First-principles data

Formula	Space group	Functional	Refractive index	n_max − n_min
KNaAl2Si2O8	P1, #1	r2SCAN, of the electrons alone, at long wavelengths	1.539	0.009